Simulation summary

* zincblende boron nitride, Si atom occupying a B lattice site, charge 0, spin 1/2, about C3v symmetry, nucleus: B with 4 N at 1.54 to 1.57 Å, 2.61 Å from the atom with the most spin, mean of 6 alike: HSE06 (remark: this charge is never the stable one; the cell is far too small for this state; in a test radical the isotropic part was over 25% off the all-electron value) isotropic ¹¹B hyperfine coupling a -0.14 MHz, axial ¹¹B hyperfine coupling b (A∥ = a + 2b) 0.60 MHz